We ran Boltzmann equation in PET-MAD, on a structure that the potential relaxed and DFT didn't on CsK2AsTe3 [P213] (temperature: 300) and found that its wave-like tunneling fraction of κ_L at 300 K from the Boltzmann transport equation with a machine learning potential is 31.58 %, its Γ_4ph/Γ_total of heat-carrying modes (300 K, BTE, ML potential) is 13.1 %, its thermal-conductivity-weighted median phonon mean free path at 300 K from the BTE with a machine-learning interatomic potential is 13.1 nm, its κ_lat (a axis, 300 K, MLIP-BTE) is 0.26 W/(m·K), its lattice thermal conductivity κ_b at 300 K from BTE calculations with an ML potential is 0.26 W/(m·K) and its c-axis phonon thermal conductivity κ_ph at T = 300 K (Boltzmann transport equation, MLFF) is 0.26 W/(m·K).
When the (201) surface of Rb2Sn2O3 [I213] is calculated with DFT-r2SCAN, the surface energy is 0.51 J/m^2.
When rhombohedral Al3 Ca1 F12 N1 O2 [#166] is calculated with BSE on r2SCAN, the linear dichroism at the N 1s absorption edge is 23.15 Mb and the BSE core-exciton binding energy of the first N K-edge peak is 10.2 eV.
We ran DFT-HSE06 on cubic C4 Si1 [#224] and found that its calculated band gap E_g is 4.69 eV.
We ran DFT-HSE06 on Mg4ZnS5 [P3m1] and found that its atomic volume is 18.3 Å3/atom.
When pyrochlore lutetium stannate is calculated with r2SCAN, without spin-orbit coupling, over all directions, the average electron effective mass is 0.34 m_e.
When tetragonal ordered MgSn₀.₅Ge₀.₅P₂ [#82] is calculated with DFT-HSE06, the atomic volume is 23.5 Å3/atom.
When tetragonal Ba2 Cu1 O3 [#131] is calculated with r2SCAN+U, the bulk modulus B is 94 GPa.
We ran Boltzmann equation in r2SCAN on tetragonal As4 Ga2 Si1 Zn1 [#121] (temperature: 300) and found that its r2SCAN direction-averaged lattice thermal conductivity κ_L at 300 K is 25.3 W/(m·K), its lattice contribution to the thermal conductivity along the least conducting axis at 300 K, calculated by solving the BTE with the r²SCAN functional is 24.76 W/(m·K), its lattice thermal conductivity anisotropy ratio κ_max/κ_min at 300 K (BTE, r2SCAN) is 1.03, its r2SCAN BTE mode-averaged phonon linewidth normalized by frequency at 300 K is 0.44 % and its wave-like tunneling fraction of the lattice thermal conductivity at 300 K from the Boltzmann transport equation with r2SCAN is 0.45 %.
In the lab, Bi4 Ge1 Te7 (P-3m1) shows a band gap of 0.21 eV (electrical resistivity). We ran DFT-HSE06 on trigonal Bi4 Ge1 Te7 [#164] and found that its calculated band gap E_g is 1.15 eV.
We ran DFT-r2SCAN on trigonal trinickel phosphide (Ni₃P) [#165] and found that its magnetic moment is 0.00 μ_B/atom.
We ran r2SCAN+rVV10 on BaCu3S3 [P63/mmc] (no spin) and found that its ΔE_f is -0.81 eV per atom.
We ran Boltzmann equation in PBEsol on tetragonal As1 Ba1 Ge1 Sb1 Sn1 [#77] (temperature: 300) (remark: without scattering by electrons) and found that its directionally averaged lattice thermal conductivity κ_l at 300 K from the phonon BTE with PBEsol force constants is 0.34 W/(m·K), its smallest eigenvalue of κ_lat (PBEsol, phonon BTE, T = 300 K) is 0.32 W/(m·K) and its κ_L,max/κ_L,min at 300 K from the PBEsol phonon BTE is 1.13.
When MnCo2Ga3 [P4/mmm] is calculated with DFT-r2SCAN, the ⟨ε_2^inter⟩ (λ = 800–2500 nm) is 35.0, the spectrally averaged (700–1350 nm) volume-normalised absorption of a small nanosphere in water is 6.2 μm² per μm³ and the spectrally averaged (400–700 nm) volume-normalised absorption of a small nanosphere in water is 16.9 μm² per μm³.
We ran DFT-r2SCAN on hexagonal Al3 Hf3 Ti1 [#183] and found that its mass density is 8.61 g/cm^3, its formation energy ΔE_cp relative to the most competing phases is -4 meV per atom, its cohesive energy E_c is 5.39 eV per atom and its density of states at the Fermi level is 0.38 per eV per atom.
When tetragonal ordered Ge₀.₅Si₀.₅Se₂ [#82] is calculated with TASK, the calculated smallest vertical gap minus fundamental gap at the TASK level is 0.40 eV.
When rhombohedral Au3 Cs1 [#166] is calculated with r2SCAN+rVV10, the atomic volume is 30.3 Å3/atom.
When cubic Ca3 Co4 Ge4 [#217] is calculated with DFT-r2SCAN, the rigidity modulus is 47 GPa and the elastic modulus is 119 GPa.
We ran DFT-HSE06 on Cs2P4O11 [P21212] and found that its calculated direct band gap is 6.60 eV, its calculated band gap in the presence of spin-orbit coupling is 6.60 eV, its mass density is 2.55 g/cm^3 and its formation energy ΔE_cp relative to the most competing phases is 6 meV per atom.
We ran Boltzmann equation in r2SCAN+rVV10 on orthorhombic Ag1 As6 Li1 Si3 Sn2 [#23] (temperature: 300) and found that its average lattice thermal conductivity at 300 K from the Boltzmann transport equation with r2SCAN is 1.88 W/(m·K), its lattice contribution to the thermal conductivity along the least conducting axis at 300 K, calculated by solving the BTE with the r²SCAN functional is 1.78 W/(m·K), its lattice thermal conductivity anisotropy ratio κ_max/κ_min at 300 K (BTE, r2SCAN) is 1.12, its r2SCAN BTE mode-averaged phonon linewidth normalized by frequency at 300 K is 1.52 % and its wave-like tunneling fraction of the lattice thermal conductivity at 300 K from the Boltzmann transport equation with r2SCAN is 8.00 %.
When Ni2Be [I4/mcm] is calculated with DFT-r2SCAN, the bulk modulus B is 202 GPa.
We ran DFT-r2SCAN on the (101̄1) facet of rhombohedral B7 P7 Si2 [#160] (remark: may be polar) and found that its surface energy is 1.90 J/m^2.
When CuCdZnAlTe4 [I-4] is calculated with an optimally tuned hybrid (PBE-based), the SR exact-exchange weight from optimal tuning is 34.6 % and the Wannier spread Ω of the orbital used for tuning is 3.56 Å².
When the (110) facet of orthorhombic As1 Cs3 Te4 [#62] is calculated with r2SCAN+rVV10 (remark: perhaps lowered by a distortion), the surface energy is 0.25 J/m^2.
When rhombohedral Bi6 Fe1 Mn5 [#148] is calculated with DFT-r2SCAN, the ΔE_f is 0.03 eV per atom.
When ScWB4 [P2/m] is calculated with DFT-r2SCAN, the ΔE_f is -0.61 eV per atom.
We ran DFT-r2SCAN on the (100) facet of tetragonal palladium monosulfide (PdS) [#131] and found that its surface energy is 0.87 J/m^2.
We ran DFT-r2SCAN on orthorhombic Hf2 Nb9 Tc1 [#25] and found that its magnetic moment is 0.00 μ_B/atom.
We ran DFT-r2SCAN on the (110) surface of half-Heusler MnIrSb [F-43m] and found that its surface energy is 1.30 J/m^2.
When the (331) surface of MnNiSn [F-43m] is calculated with DFT-r2SCAN, the surface energy is 1.34 J/m^2.
We ran DFT-HSE06 on tetragonal beryllium diphosphide (BeP₂) [#122] and found that its ΔE_f is -0.08 eV per atom.
We ran DFT-r2SCAN on orthorhombic C2 N1 Ti3 [#71] and found that its rigidity modulus is 214 GPa and its elastic modulus is 511 GPa.